crystal & symmetry & functional & remark & result \\
\hline
CsGdMo2O8 & P2/c & r2SCAN meta-GGA & - & slope of E$_g$ versus pressure -15.1 meV/GPa; theoretical hydrostatic deformation potential of the gap (dE_g/dlnV) 0.52 eV; theoretical derivative of the smallest direct gap with respect to ln V 0.73 eV; d ln M/d ln V 0.01; hydrostatic bulk modulus 34.7 GPa \\
RbDy(SO$_4$)$_2$ (rubidium dysprosium sulfate) & No. 52 & r2SCAN meta-GGA & 4f levels left out & slope of E$_g$ versus pressure 56.5 meV/GPa; theoretical hydrostatic deformation potential of the gap (dE_g/dlnV) -2.01 eV; theoretical derivative of the smallest direct gap with respect to ln V -2.01 eV; hydrostatic bulk modulus 35.6 GPa \\
ordered In$_{0.5}$Ga$_{0.5}$N & No. 26 & r2SCAN meta-GGA & - & slope of E$_g$ versus pressure 26.2 meV/GPa; theoretical hydrostatic deformation potential of the gap (dE_g/dlnV) -4.31 eV; theoretical derivative of the smallest direct gap with respect to ln V -4.31 eV; hydrostatic bulk modulus 165 GPa \\
CsY(SeO3)2 & Pa-3 & r2SCAN meta-GGA & - & slope of E$_g$ versus pressure -41.8 meV/GPa; theoretical hydrostatic deformation potential of the gap (dE_g/dlnV) 1.55 eV; theoretical derivative of the smallest direct gap with respect to ln V 1.55 eV; hydrostatic bulk modulus 37.1 GPa \\
SrLa7Cu3ZnO16 & P1 & r2SCAN meta-GGA & - & slope of E$_g$ versus pressure -3.4 meV/GPa; theoretical hydrostatic deformation potential of the gap (dE_g/dlnV) 0.44 eV; hydrostatic bulk modulus 131 GPa \\
Zn2BeO3 & Imm2 & r2SCAN meta-GGA & - & slope of E$_g$ versus pressure 14.7 meV/GPa; theoretical hydrostatic deformation potential of the gap (dE_g/dlnV) -2.44 eV; theoretical derivative of the smallest direct gap with respect to ln V -2.44 eV; hydrostatic bulk modulus 166 GPa \\
Sn$_2$TiSe$_6$ & No. 12 & r2SCAN+rVV10 & - & slope of E$_g$ versus pressure -32.0 meV/GPa; theoretical hydrostatic deformation potential of the gap (dE_g/dlnV) 0.82 eV; theoretical derivative of the smallest direct gap with respect to ln V 3.29 eV; hydrostatic bulk modulus 25.6 GPa \\
CoBaF$_5$ & No. 12 & r2SCAN+U & - & slope of E$_g$ versus pressure 3.7 meV/GPa; theoretical hydrostatic deformation potential of the gap (dE_g/dlnV) -0.21 eV; theoretical derivative of the smallest direct gap with respect to ln V -0.28 eV; d ln M/d ln V 0.02; hydrostatic bulk modulus 58.3 GPa \\